First-principles data

crystal & symmetry & system & functional & distance from the Sb atom to its nearest neighbour, Se (charge +3) [Å] & displacement of the Sb atom from the lattice site (charge +3) [Å] & distance from the Sb atom to its nearest neighbour, Zn (charge +2) [Å] & displacement of the Sb atom from the lattice site (charge +2) [Å] & distance from the Sb atom to its nearest neighbour, Zn (charge +1) [Å] & displacement of the Sb atom from the lattice site (charge +1) [Å] \\
\hline
MgZn$_{7}$Se$_{8}$ & F$\bar{4}$3m & Sb replacing Se (Sb$_{Se}$), ordered alloy, 16e Wyckoff site, 4-fold Zn coordination, average bond length 2.47 Å & DD-RSH-CAM & 2.65 & 1.25 & 2.65 & 0.75 & 2.60 & 0.08 \\